| Formula | Space group | Case | Theory | Calculated band gap [eV] |
|---|---|---|---|---|
| trigonal CsSrInBr$_{6}$ | #149 | keeping the CsSrInCl$_{6}$ lattice | LC-ωPBE+SOC | 9.17 |
| orthorhombic TiAgB | #63 | - | BLYP | 0.00 |
| Ag2Tl2S3Se | C2 | - | HSE06 | 0.33 |
| tetragonal ordered Zn$_{0.5}$Cd$_{0.5}$Te | #115 | superlattice period 4 + 4 | HSE06 | 1.76 |
| CaS2 | Immm | on the lattice of BaS2 | HSE06 | 1.83 |
| rhombohedral Cs$_{3}$TlF$_{4}$ | #160 | ε$_{biax}$ = -1% in the (0001) plane | RS-DDH | 6.90 |
| rhombohedral BaIr$_{2}$Cu | #160 | ε$_{biax}$ = -2.4% in the (0001) plane | HSE12s+SOC | 0.00 |
| orthorhombic Cu$_{2}$CdGeS$_{2}$Se$_{2}$ | #42 | ε$_{biax}$ = -3.6% in the (001) plane | CAM-B3LYP | 3.95 |
| monoclinic ordered Sc$_{0.25}$Al$_{0.75}$N | #6 | - | PBEsol | 3.53 |
| trigonal Ba$_{3}$OS$_{2}$ | #164 | uniaxial [1$\bar{1}$00] strain of +0.8% | mBEEF | 2.83 |
| orthorhombic Y$_{2}$PtAl | #38 | - | HSE06 | 0.00 |
| tetragonal HgSb$_{2}$ | #98 | - | HSE06 | 0.00 |